Calculations on SnSi3SSe7 (P1, #1) with GGA-PBEsol yield a hole mass (harmonic mean over directions) of 1.154 m_e.
With PBE+D3(BJ), we obtain for TiCl4 (C2/c, #15) (remark: doubtful) a hole mass (harmonic mean over directions) of 1.443 m_e.
With r2SCAN+D3(BJ), we obtain for MoWS2Te2 (Cm, #8) a hole mass (harmonic mean over directions) of 1.339 m_e.
Calculations on SbPbAsO6 (P312, #149) with r²SCAN yield a hole mass (harmonic mean over directions) of 0.643 m_e.
Calculations on AgScP2S6 (P-31c, #163) with r2SCAN+D3(BJ) yield a hole mass (harmonic mean over directions) of 2.199 m_e.
Calculations on an ultrathin sheet of InS (P6_3/mmc, #194) (1L nanosheet) with rev-vdW-DF2 yield a hole mass (harmonic mean over directions) of 3.778 m_e.
With DFT-LDA, we obtain for Sn3GeS4Se4 (P3m1) a hole mass (harmonic mean over directions) of 0.796 m_e.
With LDA (VWN), we obtain for an ultrathin sheet of rhombohedral Bi2Te3 (R-3m, #166) (1L nanosheet) a hole mass (harmonic mean over directions) of 0.528 m_e.